At the r²SCAN level, Sc6TeO12 (R-3) shows a ρ_calc of 4.53 g/cm3, an energy relative to the most stable decomposition products of -23 meV per atom and a cohesive energy E_c of 6.52 eV per atom.

According to r²SCAN, Th2Rh2Pb (No. 65) has a ρ_calc of 11.98 g/cm3, a cohesive energy E_c of 5.97 eV per atom and a density of states at the Fermi energy of 0.501 per eV per atom.

At the r²SCAN level, MgPtSi (No. 62) shows a ρ_calc of 8.58 g/cm3, an energy relative to the most stable decomposition products of 5 meV per atom, a cohesive energy E_c of 4.79 eV per atom and a density of states at the Fermi energy of 0.28 per eV per atom.

At the r2SCAN+rVV10 level, LaPt (No. 51) shows a ρ_calc of 11.58 g/cm3, an energy relative to the most stable decomposition products of 115 meV per atom, a cohesive energy E_c of 6.30 eV per atom and a density of states at the Fermi energy of 0.70 per eV per atom.

According to r²SCAN, GdMg3 (No. 225) has a ρ_calc of 3.87 g/cm3, a cohesive energy E_c of 2.39 eV per atom and a density of states at the Fermi energy of 0.36 per eV per atom.

According to r²SCAN, Ra3Ac4O9 (No. 146) has a ρ_calc of 8.17 g/cm3, an energy relative to the most stable decomposition products of 54 meV per atom and a cohesive energy E_c of 5.88 eV per atom.

Experiment gives Li4SnSe4 (Pnma) a density of 3.791 g/cm³ (orthorhombic, single crystal, calculated from X-ray cell). At the r2SCAN+rVV10 level, Li4SnSe4 (No. 62) shows a ρ_calc of 3.78 g/cm3, an energy relative to the most stable decomposition products of -2 meV per atom and a cohesive energy E_c of 3.41 eV per atom.

According to r²SCAN, TiTa4C5 (I4/m) has a ρ_calc of 12.64 g/cm3, an energy relative to the most stable decomposition products of -2 meV per atom, a cohesive energy E_c of 8.25 eV per atom and a density of states at the Fermi energy of 0.30 per eV per atom.

At the r²SCAN level, LaZnGa (P-6m2) shows a ρ_calc of 6.59 g/cm3, a cohesive energy E_c of 3.36 eV per atom and a density of states at the Fermi energy of 0.07 per eV per atom.

According to r²SCAN, Na2CaP4O12 (No. 125) has a ρ_calc of 2.90 g/cm3, an energy relative to the most stable decomposition products of -5 meV per atom and a cohesive energy E_c of 5.30 eV per atom.

According to r²SCAN, Na2ZnGeO4 (No. 7) has a ρ_calc of 3.89 g/cm3, an energy relative to the most stable decomposition products of -20 meV per atom and a cohesive energy E_c of 4.25 eV per atom.

Measurements on ZrSiTe (tetragonal, P4/nmm) find a density of 6.309 g/cm³ (X-ray density from lattice parameters). At the r²SCAN level, zirconium silicon telluride (No. 139) shows a ρ_calc of 5.76 g/cm3, an energy relative to the most stable decomposition products of 62 meV per atom, a cohesive energy E_c of 5.04 eV per atom and a density of states at the Fermi energy of 0.11 per eV per atom.

When PtBi2 (pyrite, Pa-3) is measured, the density is 13.526 g/cm³ (298 K). According to r2SCAN+rVV10, trigonal platinum dibismuthide (No. 157) has a ρ_calc of 13.05 g/cm3, an energy relative to the most stable decomposition products of 51 meV per atom, a cohesive energy E_c of 3.96 eV per atom and a density of states at the Fermi energy of 0.30 per eV per atom.

At the r2SCAN+rVV10 level, LiWSbO6 (No. 149) shows a ρ_calc of 7.31 g/cm3, an energy relative to the most stable decomposition products of 67 meV per atom and a cohesive energy E_c of 5.36 eV per atom.

As measured, CdO (Fm-3m) has a density of 8.15 g/cm³ (293 K, crystalline) and a cohesive energy of 3.2 eV per atom (rocksalt). At the PBE level, cadmium(II) oxide (No. 225) shows a ρ_calc of 7.87 g/cm3, an energy relative to the most stable decomposition products of -620 meV per atom, a cohesive energy E_c of 2.94 eV per atom and a density of states at the Fermi energy of 0.05 per eV per atom.

At the r2SCAN+rVV10 level, BaMgSbH (No. 156) shows a ρ_calc of 4.67 g/cm3, an energy relative to the most stable decomposition products of -53 meV per atom and a cohesive energy E_c of 3.21 eV per atom.